First-principles data

Task: estimate the PBEsol result for PdPt3 (space group #194).
Answer: density of electronic states g(E) within roughly 0.2 eV on either side of the Fermi level 1.867 states/eV per atom

Task: estimate the r²SCAN result for the (110) surface of SnGe2 (space group Imma) (11.9 Å film, hydrogen-capped).
Answer: calculated minimum direct band gap 1.069 eV

Q: What does HSE06 give for a neutral Y vacancy in Zn3YMg3 (space group #176) (28-atom cell, from the pure elements) (remark: doubtful: it includes the strain energy of another functional's geometry)?
A: The E_f is 2.0 eV.

Task: estimate the PBEsol result for the (11-20) surface of NiCo2PdGe2 (space group #156) (8.0 Å film).
Answer: ⟨dNN⟩ 2.382 angstrom, slab thickness between the outermost nuclei 6.191 angstrom and shortest interatomic distance 2.281 angstrom

Q: What does r²SCAN give for the (11-20) surface of RhCoPt2 (space group R-3m) (4.0 Å film)?
A: The total magnetic moment per atom is 1.2 μ_B/atom.

Q: What does r²SCAN give for ordered Mo2.5W0.5FeS4 (space group #1)?
A: The mass per unit volume is 6.295 g cm⁻³, the ⟨dNN⟩ is 2.408 angstrom, the a-axis lattice constant is 6.477 angstrom, the cell length b is 6.528 angstrom, the lattice parameter c is 6.539 angstrom and the mean Mo–neighbor distance (9 nearest neighbors) is 2.572 angstrom.

Q: What does PBEsol give for a (101) film of TaAu (about 8 Å thick ({221} on the underlying cubic axes))?
A: The a-axis lattice constant is 2.869 angstrom, the cell length b is 8.914 angstrom, the ⟨dNN⟩ is 2.770 angstrom and the vertical height h between the lowest and highest atoms is 6.760 angstrom.

Task: estimate the PET-MAD-S 1.6 (machine-learned potential) result for ZrYHCl (space group #160).
Answer: compression modulus 66 GPa

Q: What does HSE06 give for the (100) surface of CuLaS2 (space group #62) (7.2 Å film)?
A: The electron affinity χ is 2.8 eV.

Q: What does optPBE-vdW give for the (001) surface of Pt2Cu3 (space group P42/m) (7.6 Å film)?
A: The density of electronic states g(E) within roughly 0.2 eV on either side of the Fermi level is 0.744 states/eV per atom.

Q: What does HSE06 give for the (0001) surface of Y4Zr3O12 (space group R-3) (8.8 Å film)?
A: The surface energy is 0.8 J/m2.

Q: What does r2SCAN+rVV10 give for Al at the Co position in AuCo4Zr (space group #216) (1 in 16)?
A: The density of electronic states g(E) within roughly 0.4 eV on either side of the Fermi level is 0.872 states/eV per atom, the near-EF spin polarization is -51.70 % and the maximum local spin moment is 1.837 μ_B.

Task: estimate the LDA result for Ag5Cu3 (space group Pmm2) (remark: doubtful: it includes the strain energy of another functional's geometry).
Answer: ΔEf 0.1 eV per atom

Q: What does HISS give for the (110) surface of ordered InP0.25As0.75 (space group #31) (8.3 Å film)?
A: The ionization energy is 5.4 eV.

Q: What does r2SCAN+D3(BJ)-ATM give for the (010) surface of InAl3P3As (space group Cm) (9.9 Å film)?
A: The surface energy is 1.0 J/m2.

Task: estimate the r²SCAN result for Mg7Pt2Au2 (space group Imm2).
Answer: density of electronic states g(E) within roughly 0.4 eV on either side of the Fermi level 0.305 states/eV per atom

Task: estimate the PBEsol result for Ga at the B position in a sheet of BSe (1 in 32).
Answer: ΔE_sub 0.3 eV

Q: What does r²SCAN give for the (110) surface of CuBe (space group #221) (15.1 Å film)?
A: The density of electronic states g(E) within roughly 0.2 eV on either side of the Fermi level is 0.282 states/eV per atom.

Task: estimate the BLYP result for the (100) surface of Ni3Sr2 (space group #71) (8.4 Å film).
Answer: density of electronic states g(E) within roughly 0.2 eV on either side of the Fermi level 1.181 states/eV per atom

Task: estimate the PBEsol result for a neutral Sb vacancy (next to 2 Al and 2 In) in InAl3AsSb3 (space group Pm) (32-atom cell, from the pure elements) (remark: doubtful).
Answer: E_f 2.0 eV

Task: estimate the PBEsol result for Ba4FeCuO4F4 (space group Cmmm).
Answer: ΔEf -2.7 eV per atom

Task: estimate the r2SCAN+D3(BJ) result for a neutral Ta-on-Zr antisite defect in TaZrSeTe3 (space group #156) (24-atom cell, from the pure elements).
Answer: E_f 2.1 eV

Q: What does WC give for Ti2Co3Ni (space group R-3m) (remark: doubtful: the cells may be in different spin or electronic states, so their differences needn't come from the stated change)?
A: The density of electronic states g(E) within roughly 0.4 eV on either side of the Fermi level is 1.404 states/eV per atom.

Q: What does PBEsol give for In at the Mg position in CuYMg (space group #57) (1 in 8)?
A: The density of electronic states g(E) within roughly 0.4 eV on either side of the Fermi level is 0.694 states/eV per atom.